First-principles data

AlZnMn$_{2}$ in #123 | MACE-MPA-0 (machine-learned potential) (remark: without LO-TO splitting) | ω$_{max}$(Γ): 304 cm-1
ordered Mg$_{0.2}$Zn$_{0.8}$Te in #160 | GGA-PBE (remark: without LO-TO splitting) | ω$_{max}$(Γ): 274 cm-1
ScYN$_{2}$ in #123 | GGA-PBE (remark: without LO-TO splitting) | ω$_{max}$(Γ): 512 cm-1
InScYN$_{3}$ in #107 | SevenNet-0 (machine-learned potential) (remark: without LO-TO splitting) | ω$_{max}$(Γ): 522 cm-1
NbTi$_{4}$N$_{5}$ in #71 | PET-OMAD-S (machine-learned potential) (remark: without LO-TO splitting) | ω$_{max}$(Γ): 601 cm-1
NbTiSi$_{2}$ in #71 | GGA-PBE (remark: without LO-TO splitting) | ω$_{max}$(Γ): 380 cm-1
Cs2TiCl3Br3 in R3m | GGA-PBEsol (remark: without LO-TO splitting) | ω$_{max}$(Γ): 319 cm-1
Al4P2AsSb in Cm | PET-OMAD-S+D3(BJ) (machine-learned potential) (remark: without LO-TO splitting) | ω$_{max}$(Γ): 428 cm-1
ordered Ta$_{0.5}$Nb$_{0.5}$N in #44 | PET-MAD-S 1.6 (machine-learned potential) (remark: without LO-TO splitting) | ω$_{max}$(Γ): 570 cm-1
BaSrTiO4 in I4mm | rigid-ion Morse (force field) (remark: without LO-TO splitting) | ω$_{max}$(Γ): 656 cm-1
Ga3PAsSb in P3m1 | PET-OMAD-S (machine-learned potential) (remark: without LO-TO splitting) | ω$_{max}$(Γ): 338 cm-1
NiRuSi$_{4}$ in #123 | GGA-PBEsol (remark: without LO-TO splitting) | ω$_{max}$(Γ): 394 cm-1